{"compound": "MoRu7", "space_group": "P-6m2", "method": "r2SCAN", "net magnetization [μ_B/atom]": 0.00}
{"compound": "ordered Mg0.75Hg0.25Te", "space_group": "I-42m, tetragonal", "method": "r2SCAN with independent particles and G0W0's gap", "V-number": 8.5, "spread of the absorption onset energy E_onset between polarisations [eV]": 0.02, "IPA optical dielectric constant": 5.66, "theoretical maximum solar cell efficiency for a film 30 nm thick [%]": 2.3, "absorption coefficient at 589 nm [per μm]": 0.00}
{"compound": "Rb6KO", "space_group": "C2/c", "method": "anisotropic Eliashberg theory in r2SCAN", "anisotropic Eliashberg Tc (r2SCAN) [K]": 0.0}
{"compound": "zirconium molybdenum oxide ZrMo2O8", "space_group": "Pmn2_1, orthorhombic", "method": "r2SCANh", "optical permittivity ε_opt": 3.31, "lowest Γ-point optical vibrational wavenumber [cm^-1]": 34, "highest optical phonon frequency for q → 0 including the nonanalytic term [cm^-1]": 1041}
{"compound": "SiTe4Zn2", "space_group": "I-4, tetragonal", "method": "r2SCAN+rVV10", "D_calc [g/cc]": 5.46, "energy relative to competing phases [meV atom⁻¹]": 14, "atomisation energy per atom [eV atom⁻¹]": 2.93}
{"compound": "Nb3AlC2", "space_group": "P63/mmc", "method": "r2SCAN", "heat of formation [eV atom⁻¹]": -0.64}
{"compound": "silver mercury gallium telluride AgHg2GaTe4", "space_group": "I-42m, tetragonal", "method": "HSE06", "κph at 300 K along the most thermally conductive direction, from the BTE at the HSE06 level [W m-1 K-1]": 1.24}
{"compound": "potassium terbium oxide KTbO2", "space_group": "R-3m, rhombohedral", "method": "r2SCANh", "atomic volume [Å³ per atom]": 16.2}